We ran r²SCAN on CeY2PuSe4 (space group P2/m) and found that its density of states at the Fermi energy including spin-orbit interaction is 0.65 per eV per atom.
When Sr2YbCu2O4Cl2 (space group I4/mmm, #139) is calculated with r²SCAN, the density of states at the Fermi energy including spin-orbit interaction is 0.58 per eV per atom.
When La2Pt4Ga3 (space group Cmce, #64) is calculated with r²SCAN, the density of states at the Fermi energy including spin-orbit interaction is 0.48 per eV per atom.
When MnPd6Au3 (space group Pbam) is calculated with r²SCAN, the density of states at the Fermi energy including spin-orbit interaction is 0.54 per eV per atom.
When BiCu6O8 (space group Fm-3m, #225) is calculated with r2SCAN+U, the density of states at the Fermi energy including spin-orbit interaction is 0.05 per eV per atom.
When Y8SnSb5 (space group I-4, #82) is calculated with r2SCAN+rVV10, the density of states at the Fermi energy including spin-orbit interaction is 0.55 per eV per atom.
We ran r²SCAN on PtCu3 (space group I4/mmm, #139) and found that its density of states at the Fermi energy including spin-orbit interaction is 0.29 per eV per atom and its cohesion energy calculated with SO coupling is 4.35 eV per atom.
When SrIr4Ge6 (space group I-42m) is calculated with r²SCAN, the density of states at the Fermi energy including spin-orbit interaction is 0.17 per eV per atom.
We ran r2SCAN+rVV10 on La6Sn2AsTe3 (space group C2/m) and found that its density of states at the Fermi energy including spin-orbit interaction is 0.25 per eV per atom.
We ran r²SCAN on Co2Ir6Ga (space group P42/mnm, #136) and found that its density of states at the Fermi energy including spin-orbit interaction is 0.77 per eV per atom.
When Mn3SeI7 (space group P3m1, #156) is calculated with r2SCAN+U+rVV10, the density of states at the Fermi energy including spin-orbit interaction is 0.70 per eV per atom.
When Sc5Pt2As (space group I4/mcm, #140) is calculated with r²SCAN, the density of states at the Fermi energy including spin-orbit interaction is 0.65 per eV per atom.